Calculated properties

Compound; Symmetry; System; Theory; Remark; Result
layered hexagonal GaN alloyed with Cr (4.17% of the cation sublattice), flat layers imposed; -; fully relaxed, single Ga46Cr2N48 SQS; PBEsol; not checked against measurements; energy difference from the wurtzite phase, E − E_wurtzite 428.5 meV per formula unit
a shorted capacitor of polar (Pca21) Hf0.5Zr0.5O2 (111) between Ru(0001) electrodes; -; 6 cation planes thick, ordered alloy, hcp Ru strained to fit the film, abrupt single-domain model, polarization counted from cubic fluorite, with V in place of all the outermost cations and 1/2 O added for each outermost cation at its top interface, polarized toward the top interface, at the interface that the polarization points away from; r²SCAN+rVV10; "not checked against measurements; the film became distorted at an interface"; "areal density of O(film)–Ru(electrode) contacts 11.0 per nm²; shortest distance from a film oxygen atom to an electrode ruthenium atom 1.97 Å; average length of interfacial contacts between O atoms of the film and Ru atoms of the electrode 2.17 Å; areal density of Zr(film)–Ru(electrode) contacts 17.7 per nm²; shortest distance from a film zirconium atom to an electrode ruthenium atom 2.98 Å; average length of interfacial contacts between Zr atoms of the film and Ru atoms of the electrode 3.46 Å"
splitting of H2* into 2 H* on Si-terminated tetragonal WSi2(112) with Cl precoverage of 8.0 per nm²; -; supercell area of 1.24 nm²; optB88-vdW//rev-vdW-DF2; "the same calculation in rev-vdW-DF2 missed its lab check on clean surfaces' barriers; the layer has a lower arrangement that the search missed; the surface itself rearranges; may include a further rebuilding of the surface; the saddle is mainly another motion than the bond's breaking; it binds differently on the clean surface"; change in transition-state energy from the clean surface, with both energies relative to the gas 0.04 eV
GaAs(100)-(2×2) terminated by As dimers each carrying one H; -; etch step *Ga + *AsH + HF(g) + NH3(g) → *Ga-F + *AsH-H + NH3(g) (HF splitting its H-F bond over Ga and AsH, with NH3 as the proton's relay), 1.28 nm² supercell; RPBE//r²SCAN+rVV10; "not checked against measurements; a higher saddle may lie on the way; a lower path may exist; the saddle covers only a later part of the step; the saddle covers only part of the step"; transition-state energy relative to the adsorbed products 0.52 eV
HfZrO4; Pc; Al on Zr's site next to W on Hf's site, polar orthorhombic phase, Hf and Zr in alternate (001) planes, charge -1, spin 1, about C1 symmetry, nucleus: Hf with 7 O at 2.05 to 2.25 Å, 3.53 Å from the atom with the most spin; HSE06; "hardly checked against measurements for such a metal; the isotropic part lacks core polarization"; "isotropic hyperfine coupling constant of ¹⁷⁷Hf 4.73 MHz; dipolar ¹⁷⁷Hf hyperfine coupling constant T (A∥ = a_iso + 2T) 0.31 MHz"
crystalline Si3Ge (P-4m2) with 3.8×10²⁰ cm⁻³ of Tl impurities at 3.12% Ge-site occupancy; -; chemically ordered alloy, periodic neutral impurities, r2SCAN lattice of the undoped host, spin-orbit coupling neglected; LAK on r²SCAN geometries; "the same calculation in HSE06 missed its lab check; the mass is rough, as the band is strongly mixed"; "hole conductivity effective mass 0.387 m0; Drude plasma frequency 1.16 eV"
amorphous In-Ga-Zn oxide (In:Ga:Zn = 3:2:1); -; O atom (bonded to 2 In, 1 Ga and 1 Zn at 1.83 to 2.29 Å), defect-free, quenched sample 5; HSE06 on r²SCAN geometries; "such values missed their lab check; a learned potential made the glass"; electric quadrupole coupling constant C_Q of the O-17 nucleus -4.00 MHz
amorphous oxide with a metal composition of In:Ga:Zn = 2:3:1; -; Ga atom (bonded to 4 O at 1.81 to 1.91 Å), pristine structure from quench run 4; HSE06 on r²SCAN geometries; "such values missed their lab check; a learned potential made the glass; the sign means little, as η is near 1"; gallium-71 quadrupolar coupling C_Q 16.0 MHz
layered hexagonal (held flat) AlN with Mg on 25% of the cation sites and Hf on 25% of the cation sites, with the dopants filling adjacent basal planes in turn; -; stress-free, Al24Mg12Hf12N48 cell; r²SCAN+rVV10; -; "volume per cation 22.94 Å^3; lattice constant ratio (c/a) 1.202"
polar orthorhombic HfO2; Pca21; nearest-neighbor Ti_Hf–H_i pair, charge 0, spin 1/2, about C1 symmetry, nucleus: Hf with 7 O at 2.05 to 2.30 Å, 3.37 Å from the atom with the most spin; PBEsol on HSE06 geometries; "hardly checked against measurements for such a metal; the electron may be partly the host's own; the isotropic part lacks core polarization"; "isotropic hyperfine coupling constant of ¹⁷⁷Hf 5.65 MHz; dipolar ¹⁷⁷Hf hyperfine coupling constant T (A∥ = a_iso + 2T) 0.22 MHz"
Rh_Al defect 2.5 Å beneath the Al/Sc-terminated (111) surface of Al3Sc; -; -; rev-vdW-DF2; this method missed its lab check on pure metals; "Rh_Al defect formation energy with chemical potentials from solid Rh and solid Al -0.72 eV; energy of segregation from the corresponding site 4.9 Å deep to this site (negative if favorable) 0.15 eV"
the gas-phase reaction Hf(N(CH3)2)3Cp + cyclo[CH2SiH2CH2SiH2] → Hf(CH2SiH2CH2SiH2(cyclo[CHCHCHCHCH]))(N(CH3)2)3; -; "second reactant: a molecular model of a carbosilane ring of two Si; surface modeled: a low-k organosilicate"; ωB97M-V//ωB97X-D3(BJ); not checked against measurements; "H(products) − H(reactants) at 298 K 45.3 kJ/mol; Gibbs free energy of reaction at 100 °C and 1 bar 107.6 kJ/mol; Gibbs free energy of reaction at 200 °C and 1 bar 125.7 kJ/mol; Gibbs free energy of reaction at 300 °C and 1 bar 143.9 kJ/mol; Gibbs free energy of reaction at 400 °C and 1 bar 162.1 kJ/mol"
the reaction 1/2 Co2(CO)8(g) + 4 H2O2(g) → Co(s) + 4 CO2(g) + 4 H2O(g); -; -; rev-vdW-DF2; this method missed its lab check, putting depositions too far uphill; "ΔE_rxn (electronic) -13.61 eV; Gibbs reaction energy at 200 °C, all gases at 1 bar each -15.67 eV; Gibbs reaction energy at 300 °C, all gases at 1 bar each -16.08 eV; Gibbs reaction energy at 400 °C, all gases at 1 bar each -16.48 eV"
amorphous ternary oxide containing gallium and zinc in a mole ratio of 1 to 1; -; "O atom (bonded to 1 Ga and 2 Zn; 3.68 Å from the defect) at interstitial H (charge -1; as a hydroxyl; nearest metals Zn at 2.4 Å, Zn at 2.4 Å, Zn at 2.5 Å, Zn at 2.6 Å and Ga at 2.7 Å)"; r²SCAN; "such values missed their lab check; a learned potential made the glass; metals trap two of the electrons; includes a lasting rearrangement of the glass"; "electric quadrupole coupling constant C_Q of the O-17 nucleus 4.04 MHz; asymmetry η_Q of the quadrupole coupling tensor 0.61"
theta-Al2O3; -; nearest-neighbor V_O–V_O pair, charge -1, spin 1/2, on the O site with 3 Al at a mean 1.83 Å and the O site with 3 Al at a mean 1.79 Å, about C1 symmetry, nucleus: Al with 3 O at 1.80 to 1.91 Å, 2.97 Å from the atom with the most spin; PBEsol on HSE06 geometries; the isotropic part lacks core polarization; "isotropic hyperfine parameter a for ²⁷Al 135 MHz; axial part b of the aluminum-27 hyperfine interaction (A∥ = A_iso + 2b) 7.84 MHz"
polar o-phase of ZrO2 (Pca2₁); -; (101) film, -1% biaxial strain, homogeneous switching via the tetragonal phase; r²SCAN+rVV10; -; "volume per cation site at the transition state 33.66 Å^3; calculated E_gap (at the transition state) 4.8 eV"
4H-SiC; -; nearest-neighbor Sc_Si–Sc_Si pair, both on k sites of Si, spin moment 1 μB in charge state -1 and 0 μB in charge state -2; HISS; "the pair isn't bound at some charges; such values missed their lab check"; "E_rel (q = -1, from the q = -2 geometry) 0.42 eV; dimensionless Huang–Rhys coupling constant S for the defect relaxing in charge state -1 from its charge -2 geometry 6.2; effective phonon frequency ħΩ for charge state -1 in the -1/-2 configuration coordinate diagram 60 meV; E_rel (q = -2, from the q = -1 geometry) 0.44 eV; dimensionless Huang–Rhys coupling constant S for the defect relaxing in charge state -2 from its charge -1 geometry 6.3; effective phonon frequency ħΩ for charge state -2 in the -1/-2 configuration coordinate diagram 62 meV"
Q³ α-cristobalite SiO2(101) surface (4.9 SiOH nm⁻²); -; band of the torsion of OH bonded to Si (one mode per cell) at the reacting site before the step O-HfCl(OH)2* + H2O → O-Hf(OH)3* + HCl (earlier: HfCl4 binds at O-H and loses Cl as HCl, then H2O replaces the grafted group's Cl with OH, releasing HCl (twice)), 1.6 nm² surface cell; rev-vdW-DF2; such values missed their lab check in r2SCAN+rVV10; band position (harmonic approximation) 786 cm⁻¹
polar orthorhombic Hf0.5Zr0.5O2 doped with 3.12% Mg (cation-site basis) with both compensating (1.56%) and uncompensated (1.56%) vacancies on the O sites; -; cell relaxed to zero stress, single Zr16Hf15MgO62 SQS, all units switched together through Pbcm, oxygen penetrating the cation planes; PBEsol; not checked against measurements; "transition-state energy for polarization switching, relative to the initial polar state 142.7 meV per formula unit; energy difference between the reversed and initial states at fixed dopant positions 6.6 meV per formula unit; spontaneous polarisation along c, taken as half the switched charge 66.3 μC/cm²"
a shorted capacitor of polar (Pca21) Hf0.5Zr0.5O2 (001) between Ti-ended TiN(111) electrodes; -; 8 cation planes thick, ordered alloy, rock-salt TiN strained to fit the film, abrupt single-domain model, polarization counted from cubic fluorite, with W in place of all the outermost cations and 1 O added for each outermost cation at its top interface, at the bottom electrode; r²SCAN+rVV10; "this method missed its lab check; sensitive to spin; includes any change in the interface's bonding"; "n-type Schottky barrier for P away from the electrode relative to P toward it 0.70 eV; effective charge-screening length l_eff 0.062 Å"
pre-reaction complex of the gas-phase ligand exchange HfH3Cl + AlH3 → HfH4 + AlH2Cl; -; in the singlet electronic state; ωB97X-D3(BJ); -; "Mayer bond order of the additional H–Al bond between the two reactants 0.61; sum of Hirshfeld charges on the atoms of the first reactant -0.11 e"
gas-phase dissociative electron attachment e⁻ + Te(NH2)(OtBu) → Te(OtBu)⁻ + NH2; -; -; CCSD(T)//ωB97X-D3(BJ); not checked against measurements; thermodynamic threshold energy at 0 K 0.55 eV
metal–ferroelectric–metal stack (P4mm PbZr0.5Ti0.5O3 (001) film, CoAl (001) electrodes with Co termination, short-circuited); -; 17 cation planes thick, ending in (Zr,Ti)O2, ordered alloy, CsCl-type CoAl strained to fit the film, abrupt single-domain model, at the interface that the polarization points away from; r²SCAN+rVV10; not checked against measurements; "interplanar distance from the film's interfacial cation layer to the nearest electrode plane 2.18 Å; rumpling of the electrode's first atomic plane 0.00 Å; area-normalized Bader charge of the adjacent half-electrode 2.18 e/nm²; average net Bader charge of the outermost O in the film -1.21 e; maximum height of the film's O atoms above its outermost cation plane 0.32 Å"
a 6-layer stack of MoS2 in AbA CaC BcB CaC AbA BcB stacking; -; sites lettered from the bottom, anions in capitals; LDA; "not checked against measurements; the LDA lacks long-range dispersion"; areal binding energy per interlayer interface 12.56 meV/Å^2
gas-phase insertion Pt(CH3)3Cp + SiF2 → Pt(SiF2CH3)(CH3)2Cp; -; -; ωB97M-V//ωB97X-D3(BJ); this method missed its lab check on transition metals' reaction enthalpies; "H(products) − H(reactants) at 298 K -279.8 kJ/mol; Gibbs free energy of reaction at 100 °C and 1 bar -210.5 kJ/mol; Gibbs free energy of reaction at 200 °C and 1 bar -191.9 kJ/mol; Gibbs free energy of reaction at 300 °C and 1 bar -173.6 kJ/mol; Gibbs free energy of reaction at 400 °C and 1 bar -155.4 kJ/mol"
the reaction SiHCl3* → SiCl3* + H* on Si-terminated Mo3Si(110) precovered with 8.9 Si per nm²; -; 1.35 nm² cell; rev-vdW-DF2; this method missed its lab check on clean surfaces' barriers; "activation energy from the adsorbed reactant 0.40 eV; E_TS − E(gas-phase reactant) -0.07 eV"
F penetration TS at Ti5Si3(0001) (Si/Ti-terminated); -; weakest-bound atom of a 10.4 atoms/nm² F adlayer (5 per supercell), between its preferred adsorption site and its preferred subsurface site in the top 2.15 Å, others still adsorbed; rev-vdW-DF2; -; "F vibrational frequency (lower of two transverse modes, frozen lattice) 240 cm⁻¹; ν_⊥(F) (higher of two modes perpendicular to the path, fixed host) 430 cm⁻¹"
aqueous conversion of [NbO(C2H3O2)(OH)2(H2O)2] (distorted octahedral, singlet, ligand bound by 1 carboxyl O) to [NbO(C2H3O2)(OH)2] (square pyramidal, singlet, ligand bound by 2 carboxyl O); -; "balanced by liquid water; ligand, in any protonation state: acetate"; r²SCAN-D4/SMD//B3LYP-D4 with no outer waters; not checked against measurements; standard Gibbs energy change (ΔG°, 25 °C) 11.1 kJ/mol
WS2; -; sulfur recoil atom, 2H, 3-fold W-coordinated PKA, 150 atoms, T = 0 K, r2SCAN+rVV10 lattice constants, PKA direction [-0.11 -0.89 1 -0.55] at 104° to a bond, impact parameter 1.1 Å on the S atom 4.7 Å ahead; r²SCAN molecular dynamics; not checked against measurements; "TDE for any surviving defect 15.0 eV; E_d (Frenkel defect, not necessarily of the primary knock-on atom) 15.0 eV"
N2H4* → NH2NH* + H* on Mo(321) precovered with 3.6 N(CH3)2/nm²; -; supercell area of 1.11 nm²; rev-vdW-DF2; -; "N–H distance in the transition state, breaking bond 1.31 Å; TS imaginary mode frequency with a frozen slab (absolute value) 1164 cm⁻¹; net charge on the adsorbate at the saddle point (Bader partitioning) -0.35 e; E_ZPE(TS) − E_ZPE(IS) -0.17 eV"
single Cu adatom on the Al(111) surface whose outermost layer is one-quarter Sn; -; -; PBEsol; "the same calculation in r2SCAN+rVV10 missed its lab check on metal adatoms; the adatom is metastable, as it's lower once it enters or rearranges the surface; the added element's arrangement is assumed"; adatom adsorption energy, E_ads = E(slab+atom) − E(slab) − E(atom) -3.348 eV
bare GaP(110); -; "etch step (*P)2(*PH)GaCl → the surface without it + GaCl(g) (GaCl leaving; once the site has reacted with 1 HCl), 1.25 nm² cell"; r²SCAN+rVV10; "not checked against measurements; it's only for a move to another site"; reaction energy to the adsorbed products, before desorption 2.01 eV